Calculated properties

| formula | space group | case | theory | remark | result |
|---|---|---|---|---|---|
| tetragonal MoPt | P4/mmm | - | BEEF-vdW | - | density of states within about 0.2 eV of the Fermi energy 0.937 states/eV per atom; avg. Fermi velocity vF 4.228 10⁵ m/s |
| orthorhombic TaNb2HfO8 | Pmmm | - | r2SCAN meta-GGA | - | E_f -3.0 eV/atom |
| tetragonal UCoP2 | P4/nmm | - | r2SCAN meta-GGA | - | magnetic moment 0.6 μB/atom |
| tetragonal Mg4RhNi | I422 | neutral point defect O_i, periodic cell with 24 atoms | DFT (PBEsol) | - | density of states within about 0.4 eV of the Fermi energy 0.446 states/eV per atom |
| Ti4InBiN2 | P-6m2 | neutral N vacancy, 32-atom cell, from the pure elements | mBEEF | doubtful: it includes the strain energy of another functional's geometry | E_f 4.1 eV |
| rhombohedral Ti2WMoC4 | R3m | (11-20)-oriented surface, 4.6 Å thick layer | HSE06 hybrid DFT | - | vacuum work function 4.4 eV |
| In3SbS6 | P21/m | (010) surface, 3.8 Å film | DFT-LDA | doubtful: it includes the strain energy of another functional's geometry | γ_surf 0.5 J/m² |
| LN-type ZnTiO3 | - | point defect Pb_Zn, substituted fraction x = 1/8 | DFT (PBEsol) | - | substitutional energy 1.9 eV |
| tetragonal Ba4Sr8Mg3In | I4mm | - | DFT-LDA | - | calculated energy gap 0.0 eV |
| tetragonal ScV4Al8 | I4/mmm | point defect Zn_Al (10-fold site), substituted fraction x = 1/16 | DFT-LDA | - | density of states within about 0.4 eV of the Fermi energy 0.756 states/eV per atom |
| SrMg2Cu2Sn2 | R-3m | (11-20) surface, 11.2 Å film | DFT (PBEsol) | - | density of states within about 0.2 eV of the Fermi energy 0.345 states/eV per atom |
| tetragonal In2SbBi | I-42d | (110)-oriented surface, 7.0 Å thick layer | DFT (PBEsol) | doubtful: the gap is so narrow that the bands may be crossed or inverted | calculated Eg (direct) 0.239 eV |
| Sc6MnAs2 | - | film, in (10-10) orientation,, slab thickness of about 12 Å, indexed in the ordered cell, Sc atoms nearest the surface replaced with Hf | HSE06 hybrid DFT | doubtful | vacuum work function 3.4 eV |
| rhombohedral Na4RuH6 | R-3c | point defect Mn_Ru, substituted fraction x = 1/4 | r2SCAN meta-GGA | - | cell length a 9.017 Å; c-axis lattice parameter 11.24 Å; average nearest-neighbor distance at the 6-coordinate dopant site 1.706 Å; volume change per atom -0.813 % |
| orthorhombic Pd5Ag2Cu2Sn3 | Imm2 | - | r2SCAN meta-GGA | - | cell length a 3.990 Å; length of lattice vector b 11.95 Å; c-axis lattice parameter 8.205 Å; density 10.45 g/cm3; ⟨dNN⟩ 2.731 Å; average distance from Cu to its 12 nearest neighbors 2.851 Å |
| tetragonal K2CuO2 | I4/mmm | - | r2SCAN meta-GGA | - | density of states within about 0.2 eV of the Fermi energy 0.846 states/eV per atom; spin polarization around the Fermi energy -100 %; maximum local spin moment 0.411 Bohr magnetons |
| rhombohedral Y4RuCu2Zn | R-3m | (11-20)-oriented surface, 9.7 Å thick layer | r2SCAN meta-GGA | - | density of states within about 0.2 eV of the Fermi energy 0.761 states/eV per atom |
| monoclinic In3Ga2As3PSb | Cm | - | MS0 | doubtful: it includes the strain energy of another functional's geometry | alloy formation enthalpy from the R3m parent compounds In3Ga2P4Sb and In3Ga2As4Sb 9.713 meV per atom |
| Hf2Se | - | film, in (0001) orientation,, roughly 12 Å in thickness, outermost Hf sites occupied by Ti | r²SCAN+SOC | - | density of states within about 0.2 eV of the Fermi energy 0.520 states/eV per atom; maximum local spin moment 0.710 Bohr magnetons; highest atom-resolved orbital moment mL in absolute value 0.026 Bohr magnetons |
| monoclinic SnTe5 | P2/m | (100)-oriented surface, 21.9 Å thick layer | r2SCAN meta-GGA | - | γ_surf 0.3 J/m² |
| MoOI4 | P1 | - | PBEsol+DMFT | - | maximum PM-phase persistent d-shell moment 0.232 Bohr magnetons; maximum short-time (τ = 0) d-shell moment 1.754 Bohr magnetons; quasiparticle mass renormalisation 1.094 |
| trigonal V3WAl2C2 | P3m1 | point defect Mn_V (site 3 of 3), substituted fraction x = 1/12 | HSE06 hybrid DFT | doubtful: the cells may be in different spin or electronic states, so their differences needn't come from the stated change | density of states within about 0.4 eV of the Fermi energy 0.338 states/eV per atom; spin polarization around the Fermi energy -5.78 %; net spin magnetic moment per cell 4.317 Bohr magnetons |
| rhombohedral HfNb3O6 | R-3 | point defect Y_Hf, substituted fraction x = 1/4 | r²SCAN+D3(BJ)-ATM | doubtful: the cell isn't fully relaxed | net spin magnetic moment per cell 0.969 Bohr magnetons; maximum local spin moment 0.101 Bohr magnetons |
| tetragonal Mn5Si | P4/mmm | (110)-oriented surface, 5.8 Å thick layer | DFT (PBEsol) | doubtful | ⟨dNN⟩ 2.322 Å; distance between the top and bottom atomic planes of the slab 4.390 Å; minimum nearest-neighbour distance 2.252 Å |
| Hf3Ir3Co3AlIn2 | Imm2 | - | SevenNet-0 (machine-learned potential) | - | incompressibility 180 GPa |
| In5AlAs3Sb3 | Amm2 | (110) surface, 8.2 Å film | TM | - | density of states within about 0.2 eV of the Fermi energy 0.286 states/eV per atom |
| TaNb2 | I4/mmm | - | r2SCAN meta-GGA | - | E_f 0.0 eV/atom |
| hexagonal NbMo2N3 | P6_322 | - | HSE06 hybrid DFT | - | cell volume per atom 10 A^3/atom |
| monoclinic Mg4Pd3Cu | C2/m | - | SG4 | - | density of states within about 0.4 eV of the Fermi energy 0.368 states/eV per atom |
| orthorhombic Mn2Ga2AlIn | Amm2 | - | PBEsol+DMFT | - | maximum PM-phase persistent d-shell moment 1.482 Bohr magnetons; maximum short-time (τ = 0) d-shell moment 2.387 Bohr magnetons; quasiparticle mass renormalisation 3.291 |
| tetragonal Co2B | I4/mcm | point defect Au_Co, substituted fraction x = 1/16 | DFT (PBEsol) | - | cell length a 4.961 Å; c-axis lattice parameter 4.244 Å; average nearest-neighbor distance at the 15-coordinate dopant site 2.534 Å; volume change per atom 3.873 % |
| trigonal NbB2 | P-3m1 | point defect O_B, substituted fraction x = 1/36 | r2SCAN meta-GGA | doubtful: a label or description may not fit the structure that was computed | average nearest-neighbor distance at the 3-coordinate dopant site 1.984 Å |